DFT results

| crystal | space group | case | theory | remark | result | measured |
|---|---|---|---|---|---|---|
| WPtAg | P4/nmm, tetragonal | +1.2% isotropic strain within the (001) plane | r2SCAN | - | a 2.822 Å; cell length c 12.21 Å; ρ 16.63 g/cm3; mean nearest-neighbour distance 2.748 Å; shortest Pt–neighbor distance in the first coordination shell 2.711 Å; longest center-to-vertex distance in the Pt coordination polyhedron 2.925 Å | - |
| SnGe | Pmna, orthorhombic | uniaxial [010] strain of +2% | r2SCAN | - | a 4.302 Å; lattice parameter b 8.893 Å; cell length c 6.062 Å; ρ 5.480 g/cm3; mean nearest-neighbour distance 2.585 Å; shortest Sn–neighbor distance in the first coordination shell 2.673 Å | - |
| InZr₂N₃ | C2/m, monoclinic | - | r2SCAN | - | a 5.634 Å; lattice parameter b 3.257 Å; cell length c 8.062 Å; ρ 7.617 g/cm3; mean nearest-neighbour distance 2.294 Å; average distance from In to its 6 nearest neighbors 2.329 Å | - |
| SrAg₂Te₂ | I4/mmm, tetragonal | - | HSE06 | - | a 4.302 Å; cell length c 15.12 Å; ρ 6.629 g/cm3; mean nearest-neighbour distance 3.039 Å | - |
| BiSbSTeSe | Cm | -1% biaxial strain in the (100) plane | r2SCAN+D3(BJ) | - | a 20.23 Å; lattice parameter b 4.075 Å; cell length c 7.099 Å; ρ 6.490 g/cm3; mean nearest-neighbour distance 2.801 Å; shortest Se–neighbor distance in the first coordination shell 2.686 Å | - |
| Sr₂RuGaN | P4/mmm, tetragonal | - | r2SCAN | - | a 5.374 Å; cell length c 3.804 Å; ρ 5.442 g/cm3; mean nearest-neighbour distance 2.494 Å | - |
| Pb₂SnSTe₂ | P3m1, trigonal | 6 GPa | r2SCAN | - | a 4.306 Å; cell length c 10.48 Å; ρ 8.095 g/cm3; mean nearest-neighbour distance 2.995 Å; longest center-to-vertex distance in the Pb coordination polyhedron 3.141 Å; volumetric change -10.55 % | - |
| chalcopyrite copper indium disulfide | - | - | PBEsol | - | a 5.484 Å; cell length c 11.05 Å; ρ 4.845 g/cm3; mean nearest-neighbour distance 2.334 Å; average distance from S to its 4 nearest neighbors 2.385 Å | a = 5.52 Å (chalcopyrite, 300 K), density 4.8 g/cm³ (roquesite, given as specific gravity) |
| Ga₃VO₇ | R3m, rhombohedral | +1% isotropic strain within the (112̄0) plane | r2SCAN | - | a 8.113 Å; cell length c 7.010 Å; ρ 4.687 g/cm3; mean nearest-neighbour distance 1.800 Å; shortest Ga–neighbor distance in the first coordination shell 1.860 Å; longest center-to-vertex distance in the Ga coordination polyhedron 2.045 Å | - |
| rock-salt magnesium selenide | Fm3̄m, cubic | 1.5 GPa | r2SCAN | - | a 5.425 Å; ρ 4.297 g/cm3; mean nearest-neighbour distance 2.712 Å; shortest Se–neighbor distance in the first coordination shell 2.712 Å; longest center-to-vertex distance in the Se coordination polyhedron 2.712 Å; volumetric change -2.122 % | MgSe (rock salt, Fm-3m) at ambient pressure: density 4.21 g/cm³; MgSe (rock-salt, Fm-3m) at ambient pressure: a = 5.45 Å (298 K) |
| SrPdZnGa | Cm, monoclinic | - | r2SCAN | - | a 7.584 Å; lattice parameter b 4.379 Å; cell length c 6.042 Å; ρ 5.997 g/cm3; mean nearest-neighbour distance 2.714 Å; average distance from Pd to its 6 nearest neighbors 2.602 Å | - |
| gamma′-TiCo₃ | - | - | r2SCAN | doubtful | a 3.586 Å; ρ 8.089 g/cm3; mean nearest-neighbour distance 2.536 Å; shortest Ti–neighbor distance in the first coordination shell 2.536 Å; longest center-to-vertex distance in the Ti coordination polyhedron 2.536 Å | a = 3.613 Å (cubic) |
| SiGe | R3̄m, rhombohedral | -1.5% isotropic strain within the (0001) plane | r2SCAN | - | a 3.865 Å; cell length c 19.33 Å; ρ 4.012 g/cm3; mean nearest-neighbour distance 2.378 Å; shortest Ge–neighbor distance in the first coordination shell 2.398 Å; longest center-to-vertex distance in the Ge coordination polyhedron 2.400 Å | - |
| Be₂CdZn₂S₅ | R3m, rhombohedral | - | HSE06 | - | a 3.725 Å; cell length c 46.50 Å; ρ 3.759 g/cm3; mean nearest-neighbour distance 2.219 Å; shortest Be–neighbor distance in the first coordination shell 2.069 Å; longest center-to-vertex distance in the Be coordination polyhedron 2.241 Å | - |
| rubidium hexafluorotantalate(V) | Fm3̄m, cubic | - | r2SCAN | - | a 9.438 Å; ρ 3.005 g/cm3; mean nearest-neighbour distance 2.020 Å; shortest F–neighbor distance in the first coordination shell 1.907 Å; longest center-to-vertex distance in the F coordination polyhedron 1.907 Å | - |
| In₂Ga₂S₃Se | R3m, rhombohedral | -1% isotropic strain within the (0001) plane | r2SCAN+D3(BJ) | - | a 3.736 Å; cell length c 48.44 Å; ρ 4.629 g/cm3; mean nearest-neighbour distance 2.449 Å; shortest In–neighbor distance in the first coordination shell 2.490 Å; longest center-to-vertex distance in the In coordination polyhedron 2.784 Å | - |
| Pb₃Si₂Ge | Cm, monoclinic | - | r2SCAN | - | a 7.669 Å; lattice parameter b 13.14 Å; cell length c 4.402 Å; ρ 6.861 g/cm3; mean nearest-neighbour distance 2.556 Å; average distance from Pb to its 4 nearest neighbors 2.804 Å | - |
| AuGaSe₂ | P4₂/m, tetragonal | - | r2SCAN | - | a 6.203 Å; cell length c 6.402 Å; ρ 5.726 g/cm3; mean nearest-neighbour distance 2.432 Å; average distance from Au to its 2 nearest neighbors 2.426 Å | - |
| AgCuIn₂Te₄ | I4̄, tetragonal | - | r2SCAN | - | a 6.355 Å; cell length c 12.73 Å; ρ 5.886 g/cm3; mean nearest-neighbour distance 2.674 Å | - |
| Zn3CdO2S2 | C2 | - | r2SCAN | - | a 11.13 Å; lattice parameter b 5.051 Å; cell length c 5.134 Å; ρ 5.145 g/cm3; mean nearest-neighbour distance 2.095 Å; conventional unit-cell parameter β 115.2 ° | - |
| Cu₂MoBr₆ | R3̄, rhombohedral | -2.4% isotropic strain within the (0001) plane | r2SCAN+D3(BJ) | - | a 6.410 Å; cell length c 18.77 Å; ρ 5.242 g/cm3; mean nearest-neighbour distance 2.348 Å; shortest Mo–neighbor distance in the first coordination shell 2.558 Å; longest center-to-vertex distance in the Mo coordination polyhedron 2.558 Å | - |
| indium(II) oxide | I4/mmm, tetragonal | 8 GPa | r2SCAN | - | a 3.827 Å; cell length c 9.317 Å; ρ 6.369 g/cm3; mean nearest-neighbour distance 2.157 Å; shortest In–neighbor distance in the first coordination shell 2.157 Å; longest center-to-vertex distance in the In coordination polyhedron 2.157 Å | - |
| Hf₃ZrCN₃ | Immm, orthorhombic | - | r2SCAN | - | a 4.566 Å; lattice parameter b 4.567 Å; cell length c 9.167 Å; ρ 11.83 g/cm3; mean nearest-neighbour distance 2.259 Å | - |
| N₂H₈AtCl | F4̄3m, cubic | - | r2SCAN | - | a 8.377 Å; ρ 3.181 g/cm3; mean nearest-neighbour distance 1.292 Å; shortest H–neighbor distance in the first coordination shell 1.031 Å; longest center-to-vertex distance in the H coordination polyhedron 1.031 Å | - |